First-principles data

crystal  system  functional  ⁶⁹Ga quadrupole coupling constant [MHz]  N↑ − N↓ in the atom's Voronoi cell [electrons]
wurtzite gallium nitride  substitutional Li impurity at the Ga site next to a substitutional Mg impurity at the Ga site (LiGa–MgGa), charge -1, spin 1, about Cs symmetry, nucleus: Ga with 4 N at 1.92 to 1.96 Å, 5.13 Å from the atom with the most spin  r2SCAN on HSE06 geometries  11.3  -0.005